r²SCAN+rVV10 run on GeO2 (germanium dioxide) (space group C2/m) finished: enthalpy of formation = -1.85 eV atom⁻¹; vs measured: GeO2 (hexagonal, P3121): formation enthalpy = -551 kJ/mol (298 K)